First-principles data

an extra Rh atom in amorphous ZrB2 (relaxed from the largest voids, mean over sites) was studied in r2SCAN (remark: a learned potential made the glass), where its Bader charge of Rh at rest equals -0.93 e, its volume enclosed by the zero-flux surfaces around Rh at its equilibrium site equals 17.4 Å^3, its magnetic moment on Rh at its relaxed site equals 0.0 μ_B and its first-neighbour distance of the Rh atom at its local energy minimum equals 2.09 Å.
A neutral Sb atom on Si's site in H-covered Si(110) (1.25 nm² cell) was studied in HSE06-D3(BJ)//r2SCAN+rVV10 (remark: its k-points omit Γ, so the gap may be too wide), where its calculated gap of the thin slab with its surface states (with Sb in the top atomic layer, without that site's H) equals 1.90 eV, its highest occupied level of the slab (with Sb in the top atomic layer, without that site's H, relative to vacuum) equals -5.28 eV and its lowest unoccupied level of the slab (with Sb in the top atomic layer, without that site's H, relative to vacuum) equals -3.38 eV.
Within DD-PBE0 on HSE06 geometries, P on Si's site next to a vacancy of Si in 4H-SiC (P63mc) (4H polytype, charge 0, spin 3/2, on the hexagonal site of Si and the quasi-cubic site of Si, about Cs symmetry, nucleus: C with 1 P at 1.75 Å and 2 Si at 1.86 Å, 3.4 Å from the atom with the most spin) is found to have an isotropic ¹³C hyperfine coupling constant of 39.6 MHz, a b(¹³C) (where A∥ = a + 2b) of 12.1 MHz and a local spin population from Voronoi analysis of 0.399 electrons.
The reaction Si (adatom) + Ge (top layer) → Si (top layer) + Ge (adatom) (an adatom's exchange into the top layer) on bare Ge(001)-2×1 surface (2.56 nm² cell) was studied in r2SCAN+rVV10 (remark: not checked against measurements), where its activation barrier equals 0.72 eV and its reverse activation barrier Ea(rev) equals 0.83 eV.
Within r2SCAN, the hydrogen–hydrogen complex (H_i–H_i) in GaAs (charge 0) is found to have an average Bader charge of 4 Ga atoms 2.5 Å from the defect center of 0.68 e, an average Bader charge of 4 As atoms 2.8 Å from the defect center of -0.66 e, an average Bader charge of 2 As atoms 2.9 Å from the defect center of -0.66 e and an average Bader charge of 4 Ga atoms 4.7 Å from the defect center of 0.67 e.
wurtzite AlN with Ca on 16.7% of the cation sites and Si on 16.7% of the cation sites ((0001) film at +3% biaxial strain, one quasi-random Al32Ca8Si8N48 cell) was studied in LDA (remark: not checked against measurements), where its low-frequency dielectric constant for E ⊥ c, clamped cell equals 10.38 and its ε33^S (static) equals 11.24.
the reaction CH3CO* + O* → CH2CO* + OH* on the Co(0001) surface was studied in harmonic transition-state theory on RPBE//rev-vdW-DF2, where its log10(kf/s⁻¹) at 200 °C, per site at unit coverages equals 0.4, its log10(kf/s⁻¹) at 300 °C, per site at unit coverages equals 2.6, its log10(kf/s⁻¹) at 400 °C, per site at unit coverages equals 4.1 and its log10(k_rev/s⁻¹) at 300 °C, per site at unit coverages equals 7.5.
Within HSE06 on r2SCAN geometries, an O atom (bonded to 1 In, 2 Ga and 1 Zn; 3.23 Å from the defect) at interstitial H (charge +1; as a hydroxyl; nearest metals Ga at 2.6 Å, In at 2.6 Å, Ga at 2.7 Å, In at 2.8 Å and In at 3.0 Å) in amorphous phase of In-Ga-Zn-O with 2:3:1 cation stoichiometry (remark: such values missed their lab check; a learned potential made the glass) is found to have a ¹⁷O C_Q of 4.35 MHz.
Within HSE06 on r2SCAN geometries, an In atom (bonded to 5 O; 2.52 Å from the defect) at an O vacancy holding two H (charge +2; as one H on metal and a hydroxyl; the missing O was bonded to 2 In and 2 Zn; nearest metals Zn at 1.9 Å, In at 2.2 Å, In at 2.2 Å, Zn at 2.6 Å and Zn at 3.5 Å) in amorphous phase of In-Ga-Zn-O with 2:1:1 cation stoichiometry (remark: such values missed their lab check, which had only other elements; a learned potential made the glass) is found to have a C_Q (e²qQ/h) of ¹¹⁵In of -121 MHz.
Niobium on the silicon site in α-quartz SiO2 (charge 0, spin 1/2, about C2 symmetry, nucleus: O with 2 Si at 1.61 to 1.62 Å, 3.55 Å from the atom with the most spin, mean of 2 alike) was studied in HSE06, where its ¹⁷O A_iso equals -0.41 MHz, its A_dip(¹⁷O) (A∥ = A_iso + 2A_dip) equals -0.31 MHz, its oxygen-17 quadrupole coupling constant (QCC) equals -5.37 MHz, its asymmetry of the EFG tensor equals 0.25, its local spin population from Voronoi analysis equals 0.005 electrons and its integrated p spin density inside the atomic PAW sphere equals 0.001 electrons.
Within B2GP-PLYP-D3(BJ)//ωB97X-D3(BJ), the gas-phase dissociative electron attachment e⁻ + GeCl2(NCMe) → GeCl(NCMe) + Cl⁻ (NCMe: acetonitrile) (remark: not checked against measurements) is found to have a thermodynamic threshold (T = 0 K) of 0.50 eV.
the gas-phase silylation Si(CH3)3(N(CH3)2) + Si2H6 → CH3Si(CH3)2SiH3 + SiH3N(CH3)2 was studied in ωB97X-D3(BJ), where its entropy of activation at 298 K and 1 bar (singlet pathway, from separated reactants) equals -205.3 J/(mol K) and its ZPE contribution to ΔH‡ relative to the separated reactants on the singlet surface equals 14.0 kJ mol⁻¹.
Within ωB97M-V//ωB97X-D3(BJ), the gas-phase ion-pair formation e⁻ + GaHF → GaF⁺ + H⁻ + e⁻ (remark: not checked against measurements) is found to have a thermodynamic threshold (T = 0 K) of 10.64 eV.
Within harmonic transition-state theory on RPBE//rev-vdW-DF2, adsorbed BO splitting into B* and O* on Si-terminated MnP-type RhSi(011) (cell axes ordered b < a < c) is found to have a base-10 logarithm of the forward reaction rate constant in s⁻¹ at 200 °C of -11.4, a base-10 logarithm of the forward reaction rate constant in s⁻¹ at 300 °C of -7.0, a base-10 logarithm of the forward reaction rate constant in s⁻¹ at 400 °C of -3.9 and a log10(k_rev/s⁻¹) at 300 °C, per site at unit coverages of 13.1.
A Ga atom (neighbours O at 1.80, 1.81 and 1.83 Å; nearest metal In at 2.79 Å; 1.89 Å from the defect) with the most spin in its sphere at an O vacancy (charge +1; the missing O was bonded to 1 In, 1 Ga and 1 Zn; nearest metals Ga at 1.9 Å, In at 2.1 Å, Zn at 2.1 Å, Zn at 3.4 Å and Ga at 3.5 Å) in amorphous phase of In-Ga-Zn-O with 1:2:1 cation stoichiometry was studied in r2SCAN (remark: not checked against measurements; a learned potential made the glass; this method's Ga and In couplings were 30 to 70% too small in two measured radicals; the isotropic part lacks core polarization; this form is never the stable one in HSE06), where its a_iso for ⁶⁹Ga equals 855 MHz, its ⁶⁹Ga principal HFCC (smallest in magnitude) equals 806 MHz, its ⁶⁹Ga hyperfine tensor eigenvalue of second-largest magnitude equals 808 MHz and its largest-magnitude ⁶⁹Ga A-tensor principal component equals 951 MHz.
Within RPBE//r2SCAN+rVV10, the reaction Ga (adatom) + Al (top layer) → Ga (top layer) + Al (adatom) (incorporation of an adatom) on clean AlAs(110) surface (1.36 nm² cell) (remark: not checked against measurements; includes a rearrangement of the surface) is found to have a ΔE_inc (negative if favourable) of 0.68 eV.